InGa$_{7}$P$_{5}$As$_{3}$ (space group Cm) was studied in GFN1-xTB (tight binding), where its K$_{0}$ equals 66 GPa.
Within DFT (PBEsol), a (10-10)-oriented slab of PdAuSb$_{2}$ (about 15 Å thick, with tin in place of the outermost antimony) is found to have an average nearest-neighbor distance of 2.726 angstrom, a separation of the outermost nuclei along the surface normal of 13.03 angstrom and a substituent–host nearest-neighbor distance in the film of 2.716 angstrom.
Within DFT (PBEsol), mercury-site silver (AgHg) (next to 2 Se and 2 Te) in Cd$_{2}$Hg$_{2}$Se$_{3}$Te (space group P1) (1/8 substitution) is found to have a substitution energy E$_{sub}$ of 0.67 eV.
the wolframite-type NiWO$_{4}$(010) surface (t$_{film}$ = 16.9 Å) was studied in DFT (r2SCAN) (remark: not the ground state), where its largest single-site spin moment (m$_{max}$) equals 1.677 μB.
Within DFT (PBEsol), the CrPt$_{5}$(110) surface (space group P4/mmm) (t$_{film}$ = 5.7 Å) (remark: doubtful) is found to have a surface energy per unit area of 2.35 J m-2.
A (10-10)-oriented slab of La$_{3}$IrNi$_{2}$Zn$_{3}$ (roughly 12 angstroms thick, using the ordered phase's crystallographic axes, outermost lanthanum atoms replaced by praseodymium) was studied in DFT (PBEsol), where its magnetic moment equals 0.27 μB/atom.
FeNi$_{6}$Ga (space group P4/mmm) was studied in DFT (PBEsol), where its electronic density of states near the Fermi level (within about 0.4 eV) equals 0.840 states/eV per atom, its spin polarisation near the Fermi level equals -31.58 %, its largest single-site spin moment (m$_{max}$) equals 2.767 μB, its magnetocrystalline anisotropy per atom (positive favours an easy axis over an easy plane) equals 0.006 meV atom⁻¹, its K$_{u}$ equals 0.085 MJ/m³ and its orbital moment of the most magnetic element equals 0.049 μB.
Measurements on V (bcc, Im-3m) find a mean surface energy of 2.5 J/m². the bcc V(10-10) surface (t$_{film}$ = 11.1 Å) was studied in TM (remark: doubtful: it includes the strain energy of another functional's geometry), where its surface energy per unit area equals 3.27 J m-2.
Within hybrid DFT (HSE06), CaPdSeO$_{6}$ (space group P312) is found to have an electron band mass of 2.86 m_0.
The (111) surface of Ti2Co6B (space group Fm-3m) (4.2 Å film) was studied in DFT (PBEsol), where its surface energy per unit area equals 2.88 J m-2.
O substituting for S (site 2 of 3) in La3CuSiS7 (space group P63) (1 in 14) was studied in DFT (PBEsol), where its substitution energy E$_{sub}$ equals -1.02 eV.
ordered InAs$_{0.5}$Sb$_{0.5}$ (space group C2/m) was studied in DFT (LDA) (remark: doubtful: it includes the strain energy of another functional's geometry), where its formation energy per atom equals -0.03 eV/atom.
Within r2SCAN+rVV10, In substituting for Mo (next to 1 S, 2 Se and 3 Te) in Mo3S2SeTe3 (space group Cm) (1 in 15) is found to have a length of lattice vector a of 13.62 angstrom, a unit-cell parameter b of 3.417 angstrom, a cell length c of 10.84 angstrom, a mean dopant-site bond length (CN = 6) of 2.780 angstrom and a relative change in volume per atom of 2.203 %.
LaBiO$_{2}$Se (space group P2$_{1}$/m) was studied in hybrid DFT (HSE06), where its separation of the closest pair of atoms equals 2.260 angstrom.
Within DFT (r2SCAN), Ag substituting for Mg in MgTiFe4 (space group F-43m) (1 in 4) (remark: doubtful) is found to have an electronic density of states near the Fermi level (within about 0.4 eV) of 0.699 states/eV per atom, a spin polarisation near the Fermi level of -50.73 %, a net spin magnetization integrated over the cell of 31.73 μB and a largest single-site spin moment (m$_{max}$) of 2.606 μB.
A neutral calcium vacancy defect (VCa) in CaCu$_{2}$In (space group Pmma) (32-atom simulation cell) was studied in hybrid DFT (HSE06), where its electronic density of states near the Fermi level (within about 0.4 eV) equals 0.319 states/eV per atom.
Ta2WMo (space group Fm-3m) was studied in DFT (r2SCAN), where its length of lattice vector a equals 6.442 angstrom.
Within DFT (PBEsol), silver-site cadmium (CdAg) (next to 6 Ag and 6 Cu) in NiAg$_{2}$Cu$_{5}$ (space group R3m) (25% Cd substitution) is found to have an electronic density of states near the Fermi level (within about 0.4 eV) of 0.498 states/eV per atom.
The (110) surface of Sc4TiIr5 (space group P4/mmm) (6.5 Å film) was studied in hybrid DFT (HSE06), where its vacuum work function equals 4.29 eV.
In substituting for Ag in Ta8Ag (space group I4/mmm) (1 in 5) was studied in r2SCAN+SOC, where its electronic density of states near the Fermi level (within about 0.4 eV) equals 0.890 states/eV per atom.
A neutral titanium vacancy defect (VTi) (site 3 of 3) in TiWCN (space group P3) (36-atom simulation cell) was studied in DFT (r2SCAN), where its electronic density of states near the Fermi level (within about 0.4 eV) equals 0.371 states/eV per atom.
Lutetium-site hafnium (HfLu) in LuCuO$_{2}$ (space group P6$_{3}$/mmc) (1/8 substitution) was studied in DFT (LDA) (remark: doubtful: it includes the strain energy of another functional's geometry), where its substitution energy E$_{sub}$ equals 1.53 eV.
Within DFT (PBEsol), the KSnF$_{3}$(10-11) surface (space group R-3) (t$_{film}$ = 21.4 Å) is found to have a surface energy per unit area of 0.26 J m-2.
Within HSE03, platinum-site nickel (NiPt) in Ba$_{2}$PtZn$_{2}$ (space group C2/m) (1/6 substitution) is found to have an electronic density of states near the Fermi level (within about 0.4 eV) of 0.593 states/eV per atom.
Neutral palladium on the silver site (PdAg) (site 1 of 3) in Pd$_{2}$Ag$_{5}$ (space group C2/m) (28-atom simulation cell) was studied in MS1, where its electronic density of states near the Fermi level (within about 0.4 eV) equals 0.299 states/eV per atom.
A neutral gold vacancy defect (VAu) (next to 10 Au and 2 Ca) in CaAu$_{7}$ (space group Fm-3m) (gold-rich, 32 atoms/cell) was studied in MS-B86bl (remark: doubtful: it includes the strain energy of another functional's geometry), where its E$_{f}$ equals 0.37 eV.
Within BEEF-vdW, phosphorus-site carbon (CP) (site 3 of 6) in In$_{5}$Al$_{2}$NP$_{6}$ (space group P1) (1/12 substitution) (remark: doubtful: it includes the strain energy of another functional's geometry) is found to have a substitution energy E$_{sub}$ of 2.77 eV.
Within hybrid DFT (HSE06), the LaNiAs$_{2}$(100) surface (space group P4/nmm) (t$_{film}$ = 9.9 Å) is found to have an electronic density of states near the Fermi level (within about 0.2 eV) of 0.437 states/eV per atom.
Within DFT (r2SCAN), a neutral Mo-on-V antisite in VMo4Ge3 (space group C2/c) (32-atom cell) is found to have an electronic density of states near the Fermi level (within about 0.4 eV) of 0.577 states/eV per atom.
Tin-site bismuth (BiSn) (site 2 of 2) in MgSn$_{4}$Te$_{5}$ (space group C2/m) (1/12 substitution) was studied in DFT (r2SCAN) (remark: doubtful: it includes the strain energy of another functional's geometry), where its substitution energy E$_{sub}$ equals 0.73 eV.
A (11-20)-oriented slab of In$_{2}$Ga$_{2}$P$_{3}$As (~10 Å thick, indexed on the ordered crystal's axes) was studied in hybrid DFT (HSE06), where its computed direct band gap equals 2.011 eV.
Within r2SCAN+SOC, the (001) surface of Sc3Se2S (space group Immm) (22.8 Å film) is found to have a vacuum work function of 3.08 eV.